DFT results

Compound & Symmetry & Case & Theory & Remark & Result \\
\hline
AgHg2AlTe4 & I-42m & - & DFT (r2SCAN) & - & directionally averaged hole effective mass (harmonic mean) 0.133 m₀; VRH shear modulus G 15.55 GPa; aggregate Young's modulus Y (VRH) 41.66 GPa; elastic stiffness coefficient c$_{11}$ 56.83 GPa; elastic stiffness coefficient c$_{12}$ 36.43 GPa; elastic stiffness coefficient c$_{13}$ 37.31 GPa \\
cesium barium mercury sulfide Cs$_2$BaHg$_2$S$_4$ & C2/m & - & DFT-PBEsol & doubtful & directionally averaged hole effective mass (harmonic mean) 0.753 m₀ \\
magnesium niobium sulfide MgNb$_2$S$_4$ & Pnnm & - & DFT (r2SCAN) & - & directionally averaged hole effective mass (harmonic mean) 0.527 m₀ \\
CaAlAsO & P63mc & - & r2SCAN+D3(BJ) & - & directionally averaged hole effective mass (harmonic mean) 0.350 m₀ \\
Y16Sc3Al5O36 & P1 & - & DFT-PBEsol & doubtful & directionally averaged hole effective mass (harmonic mean) 5.232 m₀ \\
Cd3Zn2Te3Se2 & Cm & - & DFT (r2SCAN) & - & directionally averaged hole effective mass (harmonic mean) 0.231 m₀; VRH shear modulus G 18.21 GPa; aggregate Young's modulus Y (VRH) 48.48 GPa; Cd$_3$Zn$_2$Se$_5$–Cd$_3$Zn$_2$Te$_5$ mixing energy (Cm endmembers as reference) 15.86 meV atom⁻¹; Poisson's ratio (Voigt–Reuss–Hill average) 0.331; aggregate compressional wave velocity V$_P$ 3.579 km/s \\
MgPb2S3 & Immm & - & DFT-PBEsol & doubtful & directionally averaged hole effective mass (harmonic mean) 0.257 m₀ \\
Al$_2$BP$_2$As & I$\bar{4}$m2 & - & DFT (r2SCAN) & - & directionally averaged hole effective mass (harmonic mean) 0.303 m₀ \\
hafnium platinum sulfide Hf$_3$PtS$_8$ & P2/m & sheet, 1-layer slab & optB88-vdW & - & directionally averaged hole effective mass (harmonic mean) 0.507 m₀ \\
K$_2$NaLiAg$_4$I$_8$ & P222 & - & DFT (r2SCAN) & - & directionally averaged hole effective mass (harmonic mean) 0.591 m₀; median of the optical transition energies 6.636 eV \\
Pb$_4$SnSe$_2$Te$_3$ & Cm & - & r2SCAN+rVV10 & - & directionally averaged hole effective mass (harmonic mean) 0.158 m₀ \\
Cd$_2$HgC$_3$N$_6$ & C2/m & - & DFT (r2SCAN) & doubtful & directionally averaged hole effective mass (harmonic mean) 0.785 m₀ \\
WSSe & P$\bar{6}$m2 & - & rev-vdW-DF2 & - & directionally averaged hole effective mass (harmonic mean) 0.770 m₀ \\
Nb$_4$Co$_4$SiGe$_3$ & P$\bar{4}$3m & - & revTPSS & doubtful & directionally averaged hole effective mass (harmonic mean) 0.583 m₀ \\
aluminum thiophosphate & C2/m & sheet, 2-layer slab & rVV10 & - & directionally averaged hole effective mass (harmonic mean) 1.082 m₀ \\
Pb$_2$CN$_2$Br$_2$ & C2/m & - & DFT (r2SCAN) & - & directionally averaged hole effective mass (harmonic mean) 0.680 m₀; VRH shear modulus G 13.58 GPa; aggregate Young's modulus Y (VRH) 35.70 GPa; Poisson's ratio (Voigt–Reuss–Hill average) 0.315; aggregate compressional wave velocity V$_P$ 2.843 km/s; S-wave velocity of the polycrystalline material 1.478 km/s \\
calcium magnesium cadmium telluride CaMg$_2$CdTe$_4$ & I4/mmm & - & DFT (r2SCAN) & - & directionally averaged hole effective mass (harmonic mean) 0.465 m₀; VRH shear modulus G 28.01 GPa; aggregate Young's modulus Y (VRH) 70.31 GPa; elastic stiffness coefficient c$_{11}$ 88.45 GPa; elastic stiffness coefficient c$_{12}$ 24.02 GPa; elastic stiffness coefficient c$_{13}$ 28.18 GPa \\
RhTeBr & R3m & - & rVV10 & - & directionally averaged hole effective mass (harmonic mean) 0.905 m₀; VRH shear modulus G 15.44 GPa; aggregate Young's modulus Y (VRH) 40.47 GPa; elastic stiffness coefficient c$_{11}$ 84.53 GPa; elastic stiffness coefficient c$_{12}$ 34.79 GPa; elastic stiffness coefficient c$_{13}$ 17.87 GPa \\
In4AlPAs4 & I-4m2 & - & r2SCAN+D3(BJ)-ATM & - & directionally averaged hole effective mass (harmonic mean) 0.123 m₀ \\
Ca2V2O7 & C2/m & - & MS1 & doubtful & directionally averaged hole effective mass (harmonic mean) 4.046 m₀ \\
W$_2$MoS$_4$Te$_2$ & Cm & sheet, 2-layer slab & SG4 & - & directionally averaged hole effective mass (harmonic mean) 2.357 m₀ \\
Sr$_4$Nb$_3$SbO$_{14}$ & Cm & - & DFT (r2SCAN) & doubtful & directionally averaged hole effective mass (harmonic mean) 1.865 m₀ \\
bismuth telluride & R3m & sheet, 3-layer slab & r2SCAN+D4 & - & directionally averaged hole effective mass (harmonic mean) 4.474 m₀ \\
In$_8$Al$_4$P$_6$Sb$_3$As$_3$ & Cm & - & DFT (r2SCAN) & - & directionally averaged hole effective mass (harmonic mean) 0.154 m₀; In$_4$Al$_2$P$_3$As$_3$–In$_4$Al$_2$P$_3$Sb$_3$ mixing energy (P3m1 endmembers as reference) 4.128 meV atom⁻¹ \\